Relaxed structures from a DFT study of Cu on In's site at the P core of the perfect 60° dislocation in InP (F-43m)

They can include metastable forms and reference structures, such as a clean host or a free molecule. Learned potentials proposed many of the starting structures, and made any amorphous part.

The defect in the dipole's cell (CuIn287P288), relaxed in r2SCAN:
576
Lattice="19.6787 -20.5315 -0.9592 23.5939 20.5315 0.4259 0 0 16.707" pbc="T T T"
P 23.936 -3.85 -0.059
In 19.051 -2.99 -0.06
In 26.346 -2.992 -0.056
P 16.718 -3.893 0.044
P 21.716 -7.261 0.122
P 29.095 -7.187 0.137
In 24.119 -6.411 0.091
P 31.581 -3.568 0.089
P 21.522 -17.54 0.198
In 23.976 -16.657 0.194
P 24.141 -14.091 0.216
In 26.584 -13.252 0.231
P 26.646 -10.667 0.191
In 21.78 -9.821 0.194
In 29.08 -9.798 0.219
In 16.902 -6.433 0.209
In 31.522 -6.223 0.19
In 16.815 -16.694 0.257
P 16.958 -14.143 0.324
In 19.349 -13.247 0.251
P 19.384 -10.692 0.252
In 14.636 -9.869 0.389
P 14.564 -7.355 0.412
Cu 12.186 -3.698 0.361
In 34.211 -2.895 0.401
P 12.252 -10.721 0.528
In 9.862 -6.461 0.626
P 42.15 -0.475 0.572
In 37.482 0.43 0.605
P 7.461 -7.294 0.745
P 10.02 -3.964 0.73
P 35.009 -0.42 0.684
P 38.007 2.95 0.758
In 5.391 -2.946 0.903
In 33.452 4.061 0.931
In 35.863 7.3 0.88
P 33.446 6.565 0.991
P 6.166 -0.459 1.075
In 8.728 0.401 1.125
In 1.328 0.458 1.099
P 31.093 3.179 1.059
In 31.045 10.718 1.092
P 9.248 2.93 1.18
In 28.673 7.363 1.165
P 28.645 9.889 1.194
In 11.809 3.676 1.33
P 11.781 6.294 1.269
P 26.323 6.425 1.296
In 14.204 7.223 1.326
P 14.216 9.834 1.257
P 21.491 9.805 1.335
In 16.655 10.674 1.321
In 23.891 10.686 1.297
P 23.962 13.243 1.333
P 16.733 13.256 1.321
In 26.358 14.146 1.282
In 26.451 3.88 1.351
P 19.115 6.38 1.38
In 21.521 7.243 1.364
In 19.182 14.089 1.358
P 19.41 16.651 1.424
P 26.567 16.698 1.374
In 21.871 17.537 1.426
P 14.815 -0.565 1.474
P 16.847 2.948 1.455
P 24.11 2.958 1.466
In 19.259 3.812 1.475
In 17.189 0.386 1.608
P 22.161 -0.467 1.729
P 29.318 -0.423 1.713
In 24.525 0.425 1.713
P 20.286 -3.854 2.047
In 22.665 -2.994 2.004
In 31.423 0.853 2.009
P 27.682 -3.805 2.069
In 15.4 -3.068 2.064
In 30.122 -2.896 2.115
P 25.378 -7.245 2.191
In 20.489 -6.406 2.204
In 27.799 -6.382 2.209
P 17.945 -17.583 2.335
In 20.361 -16.665 2.29
P 20.529 -14.108 2.334
In 22.943 -13.235 2.305
P 22.996 -10.67 2.284
P 30.282 -10.714 2.322
In 18.193 -9.829 2.346
In 25.415 -9.819 2.273
P 18.117 -7.284 2.295
P 32.736 -7.16 2.302
In 15.813 -13.253 2.424
In 35.21 -6.39 2.447
P 13.128 -3.981 2.357
P 15.82 -10.721 2.464
In 13.382 -6.463 2.511
P 35.399 -3.812 2.497
In 11.051 -9.88 2.617
In 37.918 -2.998 2.558
P 11.018 -7.378 2.682
P 38.573 -0.492 2.687
In 41.028 0.42 2.667
In 6.304 -6.439 2.846
In 8.846 -3.211 2.827
In 34.049 0.676 2.81
In 36.953 3.915 2.859
P 6.422 -3.905 2.967
P 34.56 3.156 2.996
P 37.017 6.439 2.952
In 32.265 7.379 3.093
P 2.51 -0.438 3.155
In 5.005 0.441 3.169
P 5.499 2.985 3.228
In 29.919 4.047 3.16
P 29.875 6.554 3.24
P 32.226 9.889 3.164
P 9.579 -0.748 3.254
In 8.002 3.794 3.273
P 8.112 6.38 3.279
In 10.569 7.202 3.349
In 13.011 10.749 3.332
In 27.458 10.725 3.293
P 13.145 2.85 3.421
P 27.648 3.009 3.445
P 15.459 6.375 3.43
In 25.118 7.276 3.387
P 17.869 9.81 3.415
P 25.078 9.826 3.377
In 20.291 10.663 3.424
P 20.374 13.228 3.442
P 27.498 13.262 3.356
In 22.793 14.107 3.429
In 13.587 0.265 3.525
In 15.559 3.789 3.517
In 22.893 3.833 3.541
P 22.739 6.389 3.455
In 17.883 7.234 3.461
P 23.029 16.663 3.502
In 25.455 17.583 3.472
P 20.512 2.96 3.581
P 18.503 -0.465 3.744
P 25.758 -0.473 3.836
In 20.884 0.413 3.767
In 28.076 0.499 3.763
P 23.936 -3.848 4.118
In 19.025 -2.986 4.101
In 26.346 -2.99 4.122
P 16.687 -3.886 4.186
P 21.718 -7.259 4.298
P 29.095 -7.189 4.315
In 24.12 -6.408 4.267
P 31.578 -3.569 4.265
P 21.53 -17.542 4.367
In 16.814 -16.695 4.431
In 23.986 -16.67 4.359
P 24.146 -14.101 4.388
In 26.589 -13.263 4.403
In 19.348 -13.246 4.426
P 19.386 -10.692 4.428
P 26.648 -10.675 4.366
In 21.781 -9.818 4.369
In 29.08 -9.801 4.398
In 16.906 -6.42 4.378
In 31.522 -6.225 4.367
P 11.451 -0.684 4.433
P 16.959 -14.145 4.499
In 12.103 -3.161 4.518
In 14.631 -9.869 4.559
P 14.564 -7.348 4.572
In 34.206 -2.895 4.577
P 12.242 -10.707 4.69
P 42.174 -0.477 4.737
In 9.839 -6.608 4.795
In 37.471 0.431 4.778
P 7.421 -7.33 4.923
P 9.81 -4.118 4.949
P 34.998 -0.418 4.86
P 38.005 2.949 4.933
In 5.393 -2.946 5.072
In 33.453 4.064 5.106
In 35.86 7.309 5.051
In 1.364 0.452 5.247
P 31.095 3.179 5.236
P 33.445 6.568 5.165
P 6.092 -0.46 5.287
In 8.63 0.385 5.32
In 28.665 7.35 5.341
In 31.025 10.687 5.268
P 9.233 2.904 5.368
P 11.781 6.264 5.444
P 14.215 9.829 5.434
P 28.627 9.873 5.371
In 11.806 3.621 5.481
In 26.446 3.874 5.528
P 26.315 6.418 5.472
In 14.196 7.215 5.502
In 21.526 7.247 5.541
P 21.495 9.809 5.511
In 16.653 10.672 5.498
In 23.894 10.687 5.472
P 23.964 13.244 5.509
P 16.734 13.255 5.497
In 19.183 14.089 5.534
In 26.36 14.146 5.456
P 26.571 16.696 5.547
P 16.86 2.954 5.632
P 24.104 2.955 5.643
P 19.121 6.388 5.558
P 19.415 16.65 5.598
In 21.878 17.538 5.596
P 14.934 -0.554 5.705
In 19.266 3.823 5.652
In 17.275 0.402 5.819
P 22.141 -0.467 5.896
P 29.322 -0.421 5.888
In 24.509 0.421 5.884
P 20.275 -3.853 6.21
P 27.683 -3.803 6.246
In 22.655 -2.992 6.176
In 31.423 0.858 6.198
In 15.502 -3.034 6.271
In 30.124 -2.895 6.293
In 25.415 -9.817 6.443
P 25.38 -7.244 6.365
In 20.49 -6.404 6.378
In 27.8 -6.38 6.385
P 17.945 -17.585 6.507
In 20.361 -16.666 6.457
P 20.529 -14.109 6.506
In 22.942 -13.234 6.471
P 22.997 -10.669 6.456
P 30.282 -10.726 6.498
In 18.194 -9.829 6.519
P 18.116 -7.282 6.464
P 32.735 -7.163 6.478
In 15.815 -13.257 6.597
P 15.821 -10.724 6.63
In 35.208 -6.392 6.622
P 13.221 -3.986 6.642
In 13.373 -6.504 6.663
P 35.397 -3.814 6.671
In 37.916 -2.999 6.728
In 11.056 -9.907 6.801
In 41.025 0.419 6.821
P 11.016 -7.4 6.876
P 38.571 -0.494 6.853
In 6.297 -6.448 7.03
In 34.052 0.678 6.993
In 36.954 3.917 7.033
In 8.787 -3.178 7.069
P 37.016 6.442 7.122
P 6.384 -3.911 7.158
P 34.561 3.158 7.172
P 2.474 -0.437 7.345
In 29.918 4.045 7.336
In 32.264 7.373 7.27
P 32.225 9.883 7.34
In 4.952 0.449 7.365
P 5.488 2.985 7.41
In 7.994 3.786 7.449
P 29.873 6.553 7.416
P 9.542 -0.734 7.484
P 8.11 6.374 7.458
In 10.572 7.185 7.519
In 13.008 10.745 7.508
In 27.453 10.721 7.472
P 27.49 13.258 7.535
P 13.142 2.839 7.593
P 27.647 3.007 7.621
P 15.456 6.369 7.606
P 22.738 6.389 7.633
In 17.879 7.231 7.637
In 25.117 7.275 7.565
P 17.868 9.807 7.592
P 25.074 9.824 7.556
In 20.29 10.661 7.6
P 20.372 13.226 7.619
In 22.791 14.105 7.604
In 25.45 17.58 7.645
In 13.569 0.259 7.673
In 15.559 3.782 7.69
In 22.894 3.835 7.72
P 23.025 16.661 7.677
P 20.513 2.961 7.76
In 28.072 0.495 7.935
P 18.53 -0.464 7.958
P 25.754 -0.474 8.005
In 20.906 0.417 7.961
P 23.933 -3.85 8.288
In 19.053 -2.986 8.284
In 26.343 -2.991 8.296
In 24.12 -6.41 8.441
P 16.711 -3.886 8.388
P 31.581 -3.568 8.442
P 21.517 -17.54 8.541
In 23.969 -16.649 8.528
P 26.646 -10.664 8.539
In 21.782 -9.822 8.544
P 21.718 -7.261 8.471
P 29.096 -7.189 8.491
In 31.523 -6.224 8.543
In 16.817 -16.699 8.606
P 24.138 -14.086 8.561
In 19.351 -13.251 8.602
In 26.581 -13.248 8.569
P 19.386 -10.696 8.602
In 29.082 -9.801 8.571
In 16.915 -6.429 8.553
P 11.437 -0.669 8.617
P 16.96 -14.148 8.675
In 14.638 -9.884 8.728
P 14.571 -7.36 8.726
In 12.074 -3.13 8.753
In 34.212 -2.895 8.753
P 12.25 -10.722 8.872
P 42.129 -0.477 8.909
In 9.834 -6.621 8.989
P 35.012 -0.42 9.035
In 37.485 0.43 8.953
P 7.418 -7.338 9.104
P 9.801 -4.127 9.142
P 38.007 2.95 9.108
In 35.863 7.295 9.229
In 5.363 -2.942 9.263
In 33.452 4.06 9.283
P 33.445 6.564 9.342
In 1.296 0.463 9.409
P 31.094 3.176 9.41
In 31.025 10.678 9.446
P 6.057 -0.455 9.479
In 28.665 7.347 9.519
P 28.625 9.871 9.549
In 8.602 0.384 9.554
P 9.219 2.899 9.556
P 11.778 6.247 9.622
P 26.315 6.418 9.649
P 14.211 9.823 9.61
In 26.353 14.141 9.635
In 11.796 3.599 9.653
In 26.448 3.874 9.704
P 19.115 6.38 9.735
In 14.191 7.208 9.676
In 21.52 7.242 9.718
P 21.489 9.804 9.688
In 16.649 10.668 9.674
In 23.889 10.684 9.65
P 23.957 13.24 9.686
P 16.729 13.251 9.674
In 19.177 14.085 9.709
P 26.55 16.691 9.729
P 16.848 2.943 9.812
P 24.108 2.955 9.82
In 19.259 3.813 9.831
P 19.403 16.647 9.773
In 21.862 17.534 9.767
P 14.879 -0.561 9.919
In 17.241 0.386 10.006
P 22.163 -0.468 10.078
P 29.318 -0.423 10.063
In 24.526 0.422 10.063
P 20.286 -3.857 10.393
P 27.681 -3.805 10.42
In 22.665 -2.996 10.354
In 31.426 0.849 10.358
P 25.378 -7.244 10.543
In 15.515 -3.027 10.47
In 30.122 -2.896 10.467
In 20.36 -16.669 10.639
P 22.995 -10.67 10.636
In 25.414 -9.818 10.622
P 18.12 -7.288 10.638
In 20.494 -6.409 10.554
In 27.799 -6.381 10.561
P 17.944 -17.585 10.688
P 20.529 -14.111 10.686
In 22.942 -13.235 10.655
P 30.281 -10.723 10.673
In 18.196 -9.835 10.695
P 32.735 -7.163 10.655
In 15.815 -13.258 10.773
P 15.82 -10.725 10.808
In 13.387 -6.556 10.829
In 35.208 -6.393 10.8
P 13.25 -4.038 10.795
P 35.397 -3.814 10.85
In 37.917 -2.999 10.909
In 11.057 -9.925 10.982
P 38.571 -0.493 11.039
In 41.026 0.418 11.017
P 11.02 -7.419 11.056
In 6.296 -6.455 11.213
In 34.053 0.675 11.162
In 36.954 3.914 11.212
P 6.38 -3.916 11.331
In 8.789 -3.202 11.276
P 34.56 3.156 11.349
P 37.017 6.439 11.305
In 32.264 7.365 11.448
P 2.392 -0.433 11.502
In 4.826 0.486 11.482
In 29.919 4.039 11.513
P 32.224 9.874 11.518
P 5.466 3 11.575
In 7.97 3.827 11.61
P 8.099 6.402 11.626
P 29.872 6.546 11.593
In 27.451 10.719 11.65
In 10.567 7.189 11.688
In 25.117 7.274 11.741
P 25.072 9.823 11.732
In 13.008 10.744 11.683
P 27.488 13.257 11.712
P 9.503 -0.743 11.765
P 13.123 2.843 11.796
P 27.647 3.005 11.798
P 15.45 6.366 11.783
P 22.737 6.389 11.809
In 17.876 7.228 11.814
P 17.863 9.803 11.768
In 20.285 10.657 11.777
P 20.364 13.222 11.795
In 22.782 14.101 11.781
In 25.418 17.576 11.818
P 20.514 2.96 11.937
In 15.558 3.782 11.874
In 22.894 3.835 11.896
P 23.001 16.657 11.853
In 13.671 0.314 11.977
P 18.547 -0.467 12.122
In 20.918 0.417 12.132
In 28.077 0.495 12.116
P 25.759 -0.475 12.188
P 23.935 -3.85 12.47
In 19.059 -2.986 12.466
In 26.345 -2.993 12.474
In 24.119 -6.411 12.62
P 16.723 -3.896 12.566
P 31.579 -3.569 12.618
P 21.519 -17.54 12.726
In 23.973 -16.66 12.717
P 24.14 -14.093 12.744
P 26.645 -10.665 12.719
In 21.78 -9.821 12.723
In 29.079 -9.8 12.746
P 21.716 -7.261 12.651
P 29.094 -7.188 12.667
In 16.914 -6.439 12.726
In 31.522 -6.224 12.719
P 11.491 -0.88 12.746
In 16.816 -16.696 12.786
In 19.349 -13.25 12.78
In 26.58 -13.249 12.756
P 19.384 -10.694 12.782
P 16.958 -14.144 12.854
In 14.637 -9.882 12.91
P 14.571 -7.361 12.915
In 34.208 -2.894 12.931
In 12.128 -3.401 12.98
P 12.248 -10.718 13.06
P 42.146 -0.478 13.102
In 37.477 0.43 13.134
In 9.837 -6.671 13.185
P 35.002 -0.418 13.214
P 7.41 -7.355 13.282
P 9.78 -4.181 13.326
P 38.007 2.949 13.287
In 5.341 -2.957 13.429
In 35.863 7.3 13.411
In 33.454 4.061 13.461
P 33.446 6.565 13.522
P 5.872 -0.427 13.591
In 1.323 0.46 13.625
In 8.281 0.465 13.64
P 31.095 3.178 13.591
In 31.02 10.664 13.625
P 9.165 2.91 13.704
In 28.663 7.341 13.695
P 28.62 9.863 13.725
In 11.758 3.616 13.846
P 11.765 6.256 13.798
P 26.312 6.413 13.826
P 14.209 9.822 13.787
In 23.889 10.683 13.827
In 26.346 14.141 13.811
In 26.447 3.87 13.881
P 19.117 6.385 13.911
In 14.187 7.206 13.856
In 21.522 7.244 13.895
P 21.489 9.805 13.865
In 16.648 10.666 13.852
P 23.952 13.239 13.862
P 16.729 13.25 13.851
In 19.178 14.085 13.888
P 26.528 16.692 13.898
P 16.854 2.947 13.99
P 24.106 2.952 13.996
In 19.263 3.82 14.007
P 19.406 16.647 13.954
In 21.866 17.535 13.956
P 14.961 -0.564 14.099
P 29.322 -0.422 14.243
In 17.296 0.397 14.178
In 24.521 0.42 14.242
P 22.156 -0.469 14.26
In 22.664 -2.996 14.534
P 20.285 -3.857 14.576
P 27.683 -3.804 14.599
In 15.476 -3.086 14.638
In 30.123 -2.896 14.646
In 31.424 0.856 14.552
P 25.378 -7.244 14.721
In 20.488 -6.41 14.734
In 27.799 -6.381 14.738
In 20.36 -16.666 14.822
In 22.942 -13.235 14.834
P 22.995 -10.67 14.814
P 30.28 -10.715 14.85
In 25.414 -9.817 14.801
P 18.113 -7.284 14.822
P 32.735 -7.16 14.832
P 17.944 -17.583 14.866
P 20.528 -14.109 14.864
In 18.192 -9.83 14.874
In 15.814 -13.253 14.953
P 15.818 -10.72 14.992
In 13.411 -6.499 15.028
In 35.209 -6.391 14.977
P 35.397 -3.813 15.026
P 11.416 -1.006 15.038
P 13.227 -4.005 15.141
In 37.917 -2.999 15.088
In 11.06 -9.897 15.171
P 38.572 -0.493 15.215
In 41.026 0.421 15.196
P 11.043 -7.397 15.257
In 34.053 0.677 15.346
In 6.285 -6.464 15.388
In 8.765 -3.218 15.45
In 36.955 3.915 15.39
P 6.356 -3.931 15.493
P 34.562 3.157 15.528
P 37.018 6.439 15.483
P 9.348 -0.705 15.599
In 32.266 7.374 15.627
P 2.452 -0.435 15.713
In 29.919 4.047 15.691
P 32.23 9.884 15.697
In 4.914 0.47 15.762
P 5.479 2.998 15.768
In 7.983 3.814 15.801
P 8.102 6.395 15.812
P 29.874 6.554 15.77
In 27.45 10.713 15.828
In 10.563 7.201 15.868
In 25.117 7.272 15.919
P 17.865 9.804 15.946
P 25.071 9.82 15.909
In 13.009 10.748 15.86
P 27.479 13.249 15.886
In 13.506 0.29 16.014
P 13.107 2.858 15.97
P 27.648 3.008 15.975
In 15.551 3.776 16.049
P 15.45 6.364 15.958
P 22.737 6.388 15.986
In 17.876 7.227 15.991
In 20.287 10.659 15.955
P 20.369 13.224 15.974
In 22.787 14.103 15.961
P 23.016 16.66 16.036
In 25.439 17.579 16.011
P 20.514 2.96 16.112
In 22.895 3.834 16.073
P 18.539 -0.468 16.311
In 20.911 0.417 16.318
In 28.075 0.496 16.292
P 25.758 -0.474 16.365
